decomposition of adsorbed CCHCH(O)CHCCC to adsorbed CCHCH(O)CHCC and adsorbed atomic carbon on the Ru(10-11) surface | RPBE//rev-vdW-DF2 | E_a from the adsorbed reactant: 1.38 eV
methylated a-SiO2 slab modeling SiOCH, bearing 2.8 Si-CH3 groups and 1.4 OH groups per nm², inhibitor layer of ethanol (bound by EtOH → C2H5O* + H*, opening a bond of the surface), lateral cell area: 1.45 nm² | r²SCAN+rVV10 (remark: this method missed its lab check on layers' densities and losses; one patch of a glass that a learned potential made; sensitive to the site; the slab may have a lower form; this layer may not form) | reaction energy per additional molecule on increasing the coverage from 0 to 0.7 nm⁻²: -1.29 eV | reaction energy per additional molecule on increasing the coverage from 0.7 to 1.4 nm⁻²: -0.99 eV | reaction energy per additional molecule on increasing the coverage from 1.4 to 2.1 nm⁻²: -0.55 eV | reaction energy per additional molecule on increasing the coverage from 2.1 to 2.8 nm⁻²: -0.58 eV | reaction energy per additional molecule on increasing the coverage from 2.8 to 3.4 nm⁻²: -0.72 eV | reaction energy per additional molecule on increasing the coverage from 3.4 to 4.1 nm⁻²: -0.39 eV
InGaZnO4 (amorphous), O atom (neighbours Ga at 1.84 Å (which has 3 O), In at 2.06 Å (5 O), In at 2.11 Å (6 O); 2.64 Å from the defect) at an O vacancy (charge +1; the missing O was bonded to 1 In, 2 Ga and 1 Zn; nearest metals Ga at 1.8 Å, Zn at 2.1 Å, In at 2.3 Å, Ga at 2.3 Å and Ga at 3.4 Å) | DFT (r2SCAN) (remark: not checked against measurements; a learned potential made the glass; it may ionize in a larger cell; this form is never the stable one in HSE06) | one-third of the trace of the ¹⁷O hyperfine tensor: -46.9 MHz | smallest-magnitude principal component of the oxygen-17 hyperfine interaction: -38.2 MHz | intermediate-magnitude ¹⁷O A-tensor principal component: -38.4 MHz | principal ¹⁷O hyperfine coupling constant of largest magnitude: -64.0 MHz
reaction Mo(CH2CHCH2)Cp(CO)* → MoCp(CO)* + CH2CHCH2* on Mo(110) | optB88-vdW//rev-vdW-DF2 (remark: this method puts whole depositions too far uphill; close to its periodic image, so may depend on the cell's size) | surface reaction energy ΔE, each adsorbate in its own cell: -0.35 eV
initially bare monoclinic HfO2(-111), then modified (O replaced by 2 F: 5.3 per nm²), recoil ejection of HfF from the surface, kick along the outward normal to the group HfF as a whole, which has 3 Hf-O and 4 Hf-F bonds to the surface and whose Hf lies 1.86 Å below the highest atom, 1.31 nm² cell at 0 K, one trajectory after a recoil of 20.54 eV | r²SCAN molecular dynamics (remark: may be off, as the trajectory didn't conserve energy well) | force pulling the HfF fragment back toward the surface at 113.55 fs: 0.19 eV/Å | force pulling the HfF fragment back toward the surface at 142.77 fs: 1.12 eV/Å | force pulling the HfF fragment back toward the surface at 171.8 fs: -3.01 eV/Å | force pulling the HfF fragment back toward the surface at 198.38 fs: 4.79 eV/Å | force pulling the HfF fragment back toward the surface at 234.59 fs: 3.34 eV/Å
Si(100)-(2×1), with one F on each dimer atom, etch step (*Si)SiF3 + F(g) → *Si• + SiF4(g) (F• breaking the last Si-Si back bond; once the site has reacted with 2 F2), 1.18 nm² cell | HSE06-D3(BJ)//r²SCAN+rVV10 (remark: this method missed its lab check on barriers; its electronic state is in doubt; no saddle was found; semilocal DFT tends to lower or remove radicals' barriers) | overall activation energy with desorption included, taken as the largest climb from any state to a later one: 0.40 eV
unsupported 6-cation-layer (001) slab cleaved from ferroelectric o-HfO2 (Pca21), c as the polar axis, (1×2) cell, adsorbates: 2 OH⁻ (positive face) and 2 H⁺ (negative face), defects per 52 Å² cell: 2 Dy_Hf and 1 V_O, dopant site: outermost cation layer at the positive polar face | one-shot HSE06 on r²SCAN+rVV10 orbitals and geometries (remark: not checked against measurements; includes a lasting rearrangement of the host; sensitive to the arrangement of H; the k-mesh can miss a band edge; 4f levels left out) | ionization energy at the positive polar face: 7.37 eV | E_vac − E_VBM at the negative polar surface: 6.20 eV | EA of the positively polarized surface: 2.49 eV | electron affinity E_vac − E_C on the side with negative bound polarization charge: 1.33 eV | calculated electronic band gap (counting any surface states): 4.88 eV
hydroxylated monoclinic ZrO2(-111), with 2.3 terminal OH, 2.3 bridging OH and 2.3 H2O per nm², etch step *Zr + *OH + HF(g) → *Zr-F + H2O(g) (HF turning OH into H2O), periodic slab with a lateral area of 1.33 nm² | r²SCAN+rVV10 | E_HOMO − E_vac of the slab before reaction: -6.65 eV | E_LUMO (slab, before reaction, vs. vacuum): -2.17 eV | highest occupied orbital energy ε_HOMO of the slab relative to E_vac (post-step, any volatile product removed): -6.66 eV | E_LUMO of the reacted slab (E_vac = 0, any gas product removed): -2.21 eV